Calculated properties

In₆PAs₃Sb₂ in Pmm2, #25
functional: DFT-LDA
lattice constant a: 4.358 Å
lattice constant b: 4.359 Å
lattice constant c: 18.33 Å